Simulation summary

hexagonal SiC (carborundum) (space group P6_3mc), B_i at the C-terminated core of the 90° Shockley partial of a basal-plane dislocation, 4H polytype, Burgers vector 1/3⟨1-100⟩, line along ⟨11-20⟩, glide plane (0001), core structure: glide set, with the double-period reconstruction, one defect per 12.3 Å of line by r2SCAN (remark: this method missed its lab check in Si; the core shifts or is rebuilt, so it depends on the defects' spacing) -> binding energy to the dislocation (positive if they attract, Fermi level at mid-gap, charge -1 at the core and +1 in the bulk) 5.45 eV, binding energy to the dislocation (positive if they attract, charge +1) 4.75 eV, binding energy to the dislocation (positive if they attract, charge 0) 5.84 eV, binding energy to the dislocation (positive if they attract, charge -1) 7.16 eV